r2SCAN run on Hf2 Se3 (Cc) finished: ΔH_f = -1.45 eV/atom